DFT results

| Crystal | Symmetry | System | Theory | Remark | Molybdenum-95 NQCC [MHz] |
|---|---|---|---|---|---|
| alpha-Al2O3 | R-3c | interstitial Mo, charge +1, spin 1/2, about Ci symmetry, nucleus: Mo with 6 O at 2.12 to 2.14 Å and 2 Al at 2.26 Å, part of the defect and with the most spin | DD-PBE0 on HSE06 geometries | not checked against measurements | -7.08 |
| wurtzite aluminium nitride | P6_3mc, hexagonal | Mo-for-Al substitution (Mo_Al), charge +1, spin 1, about C3v symmetry, nucleus: Mo with 4 N at 1.96 to 2.06 Å, part of the defect and with the most spin | r2SCAN on HSE06 geometries | not checked against measurements | -0.17 |